{"compound": "tetragonal LaCoIn₅", "space_group": "P4/mmm", "system": "(101)-oriented surface, top layer In, then In and CoIn", "method": "r2SCAN", "vacuum work function [eV]": 4.11}
{"compound": "Ni2FeGa", "space_group": "Fm-3m", "system": "(100) surface, ending in half a plane of FeGa over 2 Ni", "method": "r2SCAN", "vacuum work function [eV]": 4.07}
{"compound": "coldwellite (Pd₃Ag₂S)", "system": "(110)-oriented surface, top layer 2 Ag, then 2 Pd", "method": "r2SCAN", "vacuum work function [eV]": 4.42}
{"compound": "tetragonal Y₂FeGaC", "space_group": "P4/mmm", "system": "(001)-oriented surface, top layer Y₂C, then FeGa", "method": "r2SCAN", "vacuum work function [eV]": 2.93}